Simulation summary

Cd1 S1 Se5 Zn5 (P3m1), -1.6% [11-20] uniaxial strain by HSE06 => theoretical minimum direct band gap 2.249 eV
Ba1 Ir1 La2 (R-3m), (0001) plane strained biaxially by -0.5% by r²SCAN => length of lattice vector a 4.270 Å, cell length c 31.25 Å, ρ_calc 6.131 g/cm^3, average nearest-neighbour interatomic distance 3.225 Å, d_min(Ir–first shell) 2.876 Å, d_max from Ir to its first coordination shell 2.876 Å